DFT results

We ran HSE06 on a (010)-oriented surface of monoclinic Hf2 Ni1 Si2 (C2/m, #12) (slab thickness = 5.8 Å) and found that its work function φ is 4.28 eV.
We ran HSE06 on a neutral Pd vacancy (site 2 of 4) in Mg2TiPd9 (P4/mmm) (48-atom cell, from the pure elements) (remark: doubtful: it includes the strain energy of another functional's geometry) and found that its energy of formation is 1.41 eV.
When a neutral Ge-on-Si antisite (site 5 of 8) in SiGe (R3m) (48-atom cell, Si-rich) is calculated with r²SCAN, the energy of formation is -0.04 eV.
When a neutral Ge_Ni center in cubic Ge4 Ni4 Sr3 (I-43m, #217) (pure-element reservoirs, 33-atom supercell) is calculated with BEEF-vdW (remark: doubtful: it includes the strain energy of another functional's geometry), the energy of formation is 1.13 eV.
When a neutral V_C center (site 1 of 3) in rhombohedral Al2 C3 Nb2 Ti3 (R3m, #160) (pure-element reservoirs, 40-atom supercell) is calculated with PET-MAD-S 1.6 (machine-learned potential), the energy of formation is 2.72 eV.
We ran r2SCAN+D4 on a B_C center in β-CdC2O4 (substitution level 1/8) and found that its net spin magnetic moment per cell is 1 Bohr magnetons and its highest spin magnetic moment among all atomic sites is 0.126 Bohr magnetons.
When a neutral Zn-on-Mo antisite in MoRh2Zn (P4/mmm) (32-atom cell, from the pure elements) is calculated with PBEsol, the energy of formation is 0.38 eV.
We ran PET-OMAD-S (machine-learned potential) on orthorhombic ordered YCu2Al0.5Ga1.5 (Amm2, #38) and found that its bulk modulus is 95 GPa.
When the (100) surface of Zn5S4Se (I-4m2) (5.7 Å film) is calculated with PBEsol, the ionization potential (IP) is 5.79 eV.
When triclinic Al1 Ga1 Mg1 S1 Se2 Te1 (P1, #1) is calculated with HSE06, the average volume per atom is 26.3 Å³/atom.
When a Ti_Zr center in tetragonal As1 Au1 Zr4 (P4/mcc, #124) (substitution level 1/16) is calculated with GAM (remark: doubtful: it includes the strain energy of another functional's geometry), the energy of substitution is 0.51 eV.
We ran vdW-DF2 on Na substituting for Ni in L10 NiPt (P4/mmm) (1 in 16) and found that its density of states within about 0.4 eV of the Fermi energy is 1.452 states/eV per atom, its spin polarisation in the vicinity of the Fermi level is -23.50 %, its net spin magnetic moment per cell is 12.71 Bohr magnetons and its highest spin magnetic moment among all atomic sites is 0.697 Bohr magnetons.
When ZnAs4 (P21/c) is calculated with MACE-MPA-0 (machine-learned potential), the ΔE_f is -0.02 eV atom⁻¹.
When a (101)-oriented surface of tetragonal Ag5 Mg4 Zr1 (P4/mmm, #123) (slab thickness = 12.4 Å) is calculated with HSE12s (remark: doubtful), the density of states within about 0.2 eV of the Fermi energy is 0.401 states/eV per atom.
When monoclinic Ag1 La2 O1 P2 (C2/m, #12) is calculated with MACE-MPA-0 (machine-learned potential), the VRH shear modulus G is 31.22 GPa, the Young's modulus (Voigt–Reuss–Hill average) is 82.37 GPa, the Hill-averaged Poisson ratio is 0.319, the v_L (polycrystal) is 4.401 km/s, the transverse acoustic velocity v_T in polycrystalline form is 2.269 km/s and the Debye characteristic temperature from elastic data is 273.5 K.
When a P_S center (site 4 of 10) in trigonal Hf2 Nb1 S10 Zr2 (P3m1, #156) (substitution level 1/30) is calculated with PET-OMat-S (machine-learned potential) (remark: doubtful: it includes the strain energy of another functional's geometry), the energy of substitution is 2.50 eV.
We ran r²SCAN on cubic Au1 Cl3 K4 (Pm-3m, #221) and found that its lattice parameter a is 6.395 Å.
When the (11-20) surface of Y2SiSe (R-3m) (8.1 Å film) is calculated with SevenNet-0 (machine-learned potential), the surface energy per unit area is 1.09 J/m².
When tetragonal As2 Nb5 Si1 (I4/mcm, #140) is calculated with PET-MAD-S 1.6 (machine-learned potential), the elastic stiffness coefficient c44 is 59.27 GPa, the Hill-averaged Poisson ratio is 0.285, the v_L (polycrystal) is 5.839 km/s, the transverse acoustic velocity v_T in polycrystalline form is 3.202 km/s and the Debye characteristic temperature from elastic data is 419.4 K.
When an Al_In center in orthorhombic B4 In1 P5 (Imm2, #44) (substitution level 1/5) is calculated with r²SCAN, the lattice parameter a is 3.337 Å, the lattice parameter b is 17.09 Å, the c is 4.817 Å, the avg. dopant–NN distance (4 neighbors) is 2.304 Å and the change in cell volume per atom is -0.903 %.
When a Ge_Ga center (site 1 of 3) in orthorhombic Au1 Ga4 Ir3 Sr2 (C222, #21) (substitution level 1/12) is calculated with PBEsol, the energy of substitution is -0.03 eV.
When a (100)-oriented surface of orthorhombic Lu1 O3 V1 (Pnma, #62) (slab thickness = 5.5 Å) is calculated with HSEsol, the calculated E_gap is 2.34 eV.
When a Ge_Ga center in tetragonal Co1 Ga1 Pd1 Ti1 (I-4m2, #119) (substitution level 1/8) is calculated with r²SCAN, the lattice parameter a is 3.893 Å, the c is 7.092 Å, the avg. dopant–NN distance (12 neighbors) is 2.674 Å and the change in cell volume per atom is 0.085 %.
When Bi substituting for Nb in fergusonite LuNbO4 (C2/c) (1 in 4) is calculated with HSE06, the lattice parameter a is 7.086 Å, the lattice parameter b is 10.90 Å, the c is 5.092 Å, the avg. dopant–NN distance (4 neighbors) is 2.000 Å and the change in cell volume per atom is 1.848 %.
We ran HSE06 on a La_Ca center in orthorhombic Ca1 Pd2 Sb1 (Pnma, #62) (substitution level 1/8) (remark: doubtful: it includes the strain energy of another functional's geometry) and found that its energy of substitution is -0.74 eV.
We ran r²SCAN on a (10-10)-oriented surface of trigonal In6 Pt1 Sr2 (P-3m1, #164) (slab thickness = 11.2 Å) and found that its surface energy per unit area is 0.51 J/m².
We ran HSE06 on tetragonal Sn1 Ti2 (I4/mmm, #139) and found that its density of states within about 0.2 eV of the Fermi energy is 0.819 states/eV per atom and its average Fermi velocity is 2.146 10⁵ m/s.
When a neutral Hg_Cd center (site 3 of 3) in monoclinic ordered Cd0.75Hg0.25Se0.5Te0.5 (Pm, #6) (pure-element reservoirs, 32-atom supercell) is calculated with LDA (remark: doubtful: it includes the strain energy of another functional's geometry), the energy of formation is 0.50 eV.
We ran HISS on the (101) surface of Mg5Y (P4/mmm) (10.0 Å film) and found that its density of states within about 0.2 eV of the Fermi energy is 0.575 states/eV per atom.
When a neutral V_In center in rhombohedral ordered In0.5Ga0.5P (R-3m, #166) (32 atoms per supercell) is calculated with r²SCAN (remark: doubtful: the moment doesn't fit the electron count, so bands are partly filled on this k-mesh), the net spin magnetic moment per cell is 0.556 Bohr magnetons and the highest spin magnetic moment among all atomic sites is 0.069 Bohr magnetons.
When a Sn_Ni center in tetragonal Ni2 Si2 Zr1 (I4/mmm, #139) (substitution level 1/10) is calculated with MS1, the density of states within about 0.4 eV of the Fermi energy is 0.425 states/eV per atom.
We ran r²SCAN on a substitutional vanadium impurity at the yttrium site (site 2 of 2) in tetragonal Si3 Y1 (I4/mmm, #139) (substitution level 1/8) and found that its lattice parameter a is 7.172 Å, its c is 10.81 Å, its avg. dopant–NN distance (12 neighbors) is 3.031 Å and its change in cell volume per atom is -1.587 %.